Simulation summary

a-Si35.6Al1.9O39.4N23.1; r2SCAN+rVV10 (remark: a learned potential made the glass; this method failed its lab check; its conductivities tend to be low); Allen-Feldman thermal conductivity (600 K) 1.25 W/(m K)
a-Hf14.4Ba14.1Zr9.5O62; r2SCAN+rVV10 (remark: a learned potential made the glass; this method failed its lab check; its conductivities tend to be low); Allen-Feldman thermal conductivity (600 K) 0.681 W/(m K)